First-principles data

Compound	Symmetry	Theory	Result
PbZrF$_6$	Cmme	r2SCAN shifted to the HSE06 gap+SOC	long-wavelength limit of the optical refractive index n$_∞$ 1.70; clamped-ion dielectric permittivity ε(∞) 2.90; refractive index at a wavelength of 589 nm 1.72; long-wavelength Δn 0.019; birefringence value (Δn) at λ = 589 nm 0.019; constringence 46
LaFeO$_3$	Imma	r2SCAN+U shifted to the HSE06 gap	long-wavelength limit of the optical refractive index n$_∞$ 2.24; clamped-ion dielectric permittivity ε(∞) 5.03; refractive index at a wavelength of 589 nm 2.32; long-wavelength Δn 0.055; birefringence value (Δn) at λ = 589 nm 0.058; constringence 20
Co$_3$Mn$_3$V$_2$O$_{16}$	P1	r2SCAN+U shifted to the HSE06 gap	long-wavelength limit of the optical refractive index n$_∞$ 2.71; clamped-ion dielectric permittivity ε(∞) 7.34; refractive index at a wavelength of 589 nm 3.02; long-wavelength Δn 0.189; birefringence value (Δn) at λ = 589 nm 0.235; direct absorption edge (α = 1 μm⁻¹) 2.49 eV
ordered Ga$_{0.75}$Al$_{0.25}$P	P$\bar{4}$3m	r2SCAN shifted to the HSE06 gap	long-wavelength limit of the optical refractive index n$_∞$ 2.92; clamped-ion dielectric permittivity ε(∞) 8.50; refractive index at a wavelength of 589 nm 3.17; direct absorption edge (α = 1 μm⁻¹) 2.77 eV; theoretical absorption onset relative to the band gap 0.48 eV; direct absorption edge (α = 10 μm⁻¹) 3.56 eV
BaWO$_3$(SeO$_3$)	P2$_1$/c	r2SCAN shifted to the HSE06 gap	long-wavelength limit of the optical refractive index n$_∞$ 1.97; clamped-ion dielectric permittivity ε(∞) 3.87; refractive index at a wavelength of 589 nm 2.01; long-wavelength Δn 0.162; birefringence value (Δn) at λ = 589 nm 0.178; constringence 33
BaTe$_3$O$_8$	C2/c	r2SCAN shifted to the HSE06 gap	long-wavelength limit of the optical refractive index n$_∞$ 1.98; clamped-ion dielectric permittivity ε(∞) 3.93; refractive index at a wavelength of 589 nm 2.03; long-wavelength Δn 0.136; birefringence value (Δn) at λ = 589 nm 0.148; constringence 26
NaCd$_2$GaS$_4$	I$\bar{4}$2m	r2SCAN shifted to the HSE06 gap	long-wavelength limit of the optical refractive index n$_∞$ 2.18; clamped-ion dielectric permittivity ε(∞) 4.77; refractive index at a wavelength of 589 nm 2.30; long-wavelength Δn 0.028; birefringence value (Δn) at λ = 589 nm 0.021; constringence 13
Na$_3$MnTi$_2$Se$_6$	P$\bar{1}$	r2SCAN shifted to the HSE06 gap	long-wavelength limit of the optical refractive index n$_∞$ 2.99; clamped-ion dielectric permittivity ε(∞) 8.93; refractive index at a wavelength of 589 nm 2.79; long-wavelength Δn 0.703; birefringence value (Δn) at λ = 589 nm 1.159; direct absorption edge (α = 1 μm⁻¹) 1.25 eV
In$_7$GeIrO$_8$	F$\bar{4}$3m	r2SCAN shifted to the HSE06 gap	long-wavelength limit of the optical refractive index n$_∞$ 2.51; clamped-ion dielectric permittivity ε(∞) 6.32; refractive index at a wavelength of 589 nm 2.68; direct absorption edge (α = 1 μm⁻¹) 1.46 eV; theoretical absorption onset relative to the band gap 0.07 eV; direct absorption edge (α = 10 μm⁻¹) 2.74 eV
Sr$_2$ZrSnO$_6$	Fm$\bar{3}$m	r2SCAN shifted to the HSE06 gap	long-wavelength limit of the optical refractive index n$_∞$ 1.93; clamped-ion dielectric permittivity ε(∞) 3.72; refractive index at a wavelength of 589 nm 1.96; constringence 42; direct absorption edge (α = 1 μm⁻¹) 6.32 eV; theoretical absorption onset relative to the band gap 0.43 eV
LiV$_2$O$_2$F$_3$	Cc	r2SCAN+U shifted to the HSE06 gap	long-wavelength limit of the optical refractive index n$_∞$ 1.94; clamped-ion dielectric permittivity ε(∞) 3.75; refractive index at a wavelength of 589 nm 2.10; long-wavelength Δn 0.540; birefringence value (Δn) at λ = 589 nm 0.784; direct absorption edge (α = 1 μm⁻¹) 2.69 eV
CsHS$_2$O$_7$	P$\bar{1}$	r2SCAN shifted to the HSE06 gap	long-wavelength limit of the optical refractive index n$_∞$ 1.54; clamped-ion dielectric permittivity ε(∞) 2.36; refractive index at a wavelength of 589 nm 1.55; long-wavelength Δn 0.035; birefringence value (Δn) at λ = 589 nm 0.035; constringence 78
CsCe(SeO$_4$)$_2$	P$\bar{3}$	r2SCAN shifted to the HSE06 gap	long-wavelength limit of the optical refractive index n$_∞$ 1.56; clamped-ion dielectric permittivity ε(∞) 2.45; refractive index at a wavelength of 589 nm 1.58; long-wavelength Δn 0.025; birefringence value (Δn) at λ = 589 nm 0.026; constringence 70
C$_{12}$H$_{24}$INaO$_6$	R$\bar{3}$	r2SCAN+rVV10 shifted to the HSE06 gap	long-wavelength limit of the optical refractive index n$_∞$ 1.61; clamped-ion dielectric permittivity ε(∞) 2.59; refractive index at a wavelength of 589 nm 1.63; long-wavelength Δn 0.013; birefringence value (Δn) at λ = 589 nm 0.011; constringence 44
Sr$_2$Ca$_2$BiSbO	I4mm	r2SCAN+rVV10 shifted to the HSE06 gap	long-wavelength limit of the optical refractive index n$_∞$ 2.79; clamped-ion dielectric permittivity ε(∞) 7.81; refractive index at a wavelength of 589 nm 3.25; long-wavelength Δn 0.100; birefringence value (Δn) at λ = 589 nm 0.103; direct absorption edge (α = 1 μm⁻¹) 1.48 eV
CsCaPSe$_4$	P2$_1$/m	r2SCAN+rVV10 shifted to the HSE06 gap	long-wavelength limit of the optical refractive index n$_∞$ 2.22; clamped-ion dielectric permittivity ε(∞) 4.95; refractive index at a wavelength of 589 nm 2.34; long-wavelength Δn 0.087; birefringence value (Δn) at λ = 589 nm 0.122; direct absorption edge (α = 1 μm⁻¹) 2.98 eV
Li$_2$BeH$_4$	P2$_1$/c	r2SCAN shifted to the HSE06 gap	long-wavelength limit of the optical refractive index n$_∞$ 1.73; clamped-ion dielectric permittivity ε(∞) 3.00; refractive index at a wavelength of 589 nm 1.77; long-wavelength Δn 0.018; birefringence value (Δn) at λ = 589 nm 0.021; constringence 30
CaH$_2$Br$_2$	P$\bar{1}$	r2SCAN shifted to the HSE06 gap	long-wavelength limit of the optical refractive index n$_∞$ 1.73; clamped-ion dielectric permittivity ε(∞) 3.01; refractive index at a wavelength of 589 nm 1.76; long-wavelength Δn 0.065; birefringence value (Δn) at λ = 589 nm 0.069; constringence 36
Ca2AuP	Fm-3m	r2SCAN shifted to the HSE06 gap	long-wavelength limit of the optical refractive index n$_∞$ 5.18; clamped-ion dielectric permittivity ε(∞) 26.8; refractive index at a wavelength of 589 nm 3.86; direct absorption edge (α = 1 μm⁻¹) 0.66 eV; theoretical absorption onset relative to the band gap 0.04 eV; direct absorption edge (α = 10 μm⁻¹) 0.91 eV
Dy$_2$Hf$_2$Mo$_7$O$_{28}$	C2/c	r2SCAN shifted to the HSE06 gap	long-wavelength limit of the optical refractive index n$_∞$ 1.93; clamped-ion dielectric permittivity ε(∞) 3.72; refractive index at a wavelength of 589 nm 1.98; long-wavelength Δn 0.019; birefringence value (Δn) at λ = 589 nm 0.020; constringence 28
Rb2PdC2	P-3m1	r2SCAN shifted to the HSE06 gap	long-wavelength limit of the optical refractive index n$_∞$ 2.17; clamped-ion dielectric permittivity ε(∞) 4.70; refractive index at a wavelength of 589 nm 2.53; long-wavelength Δn 0.677; birefringence value (Δn) at λ = 589 nm 1.223; direct absorption edge (α = 1 μm⁻¹) 2.42 eV
Rb$_3$Pm$_2$SmO$_6$	C2/m	r2SCAN shifted to the HSE06 gap	long-wavelength limit of the optical refractive index n$_∞$ 1.85; clamped-ion dielectric permittivity ε(∞) 3.43; refractive index at a wavelength of 589 nm 1.88; long-wavelength Δn 0.077; birefringence value (Δn) at λ = 589 nm 0.084; constringence 37
YCuF$_5$	C2/c	r2SCAN shifted to the HSE06 gap	long-wavelength limit of the optical refractive index n$_∞$ 1.45; clamped-ion dielectric permittivity ε(∞) 2.11; refractive index at a wavelength of 589 nm 1.46; long-wavelength Δn 0.042; birefringence value (Δn) at λ = 589 nm 0.046; constringence 79
C$_{20}$H$_{17}$F$_5$N$_2$O$_2$	P1	r2SCAN+rVV10 shifted to the HSE06 gap	long-wavelength limit of the optical refractive index n$_∞$ 1.68; clamped-ion dielectric permittivity ε(∞) 2.82; refractive index at a wavelength of 589 nm 1.71; long-wavelength Δn 0.164; birefringence value (Δn) at λ = 589 nm 0.178; constringence 34